DFT results

- Sn3SbO4F3 [R3, no. 146]: DFT (PBEsol) cell volume per atom 17.1 Å^3/atom
- CaLa2SnO6 [R-3]: SCAN cell volume per atom 14.4 Å^3/atom
- palladium diselenide [Pnnm, no. 58], at the lattice parameters of NiSe2: rMS-RPBEl density of electronic states g(E) within roughly 0.2 eV on either side of the Fermi level 0.531 states/eV per atom
- LiCu2TaSeS3 [Cm, no. 8]: DFT (PBEsol) calculated band-gap energy 1.78 eV
- TiNi2 [Fd-3m, no. 227]: MACE-MPA-0 (machine-learned potential) VRH shear modulus G 80.18 GPa, aggregate Young's modulus Y (VRH) 209.1 GPa, elastic stiffness c11 254.2 GPa, elastic stiffness c12 139.7 GPa, elastic stiffness c44 100.5 GPa, Poisson's ratio (Hill) 0.304
- AlInGa2PSb3 [P1, no. 1], P1-ordered, unlike-pair fraction 50%: DFT-LDA formation energy from the elements -0.15 eV/atom
- NbMoAs4 [P2/m, no. 10]: HSE12s cell volume per atom 17.1 Å^3/atom
- Se2S [P1, no. 1], (001) in-plane biaxial strain of -2.4%: r²SCAN+rVV10 electron effective mass m* 0.34 mₑ